Simulation summary

crystal	space group	method	result
Cu2CdPbS3Te	Cm	PET-OMat-S (machine-learned potential)	shear modulus (Hill average) 17.51 GPa; Young's modulus (Hill average) 47.31 GPa; Poisson's ratio (Hill average) 0.351; longitudinal speed of sound in a polycrystal 3.677 km/s; transverse speed of sound in a polycrystal 1.762 km/s; elastic Debye temperature 202.6 K
NbTi2O6	P-31m	MACE-MPA-0 (machine-learned potential)	shear modulus (Hill average) 84.00 GPa; Young's modulus (Hill average) 220.3 GPa; elastic constant C11 313.7 GPa; elastic constant C12 147.2 GPa; elastic constant C13 142.0 GPa; elastic constant C33 267.2 GPa
LuCoC2	P4/nmm	PET-OMat-S (machine-learned potential)	shear modulus (Hill average) 99.18 GPa; Young's modulus (Hill average) 252.5 GPa; elastic constant C11 316.5 GPa; elastic constant C12 109.4 GPa; elastic constant C13 116.2 GPa; elastic constant C33 352.8 GPa
In4Al3N7	R3m	PET-OMAD-S (machine-learned potential)	shear modulus (Hill average) 122.0 GPa; Young's modulus (Hill average) 302.9 GPa; elastic constant C11 376.0 GPa; elastic constant C12 132.3 GPa; elastic constant C13 75.76 GPa; elastic constant C33 431.9 GPa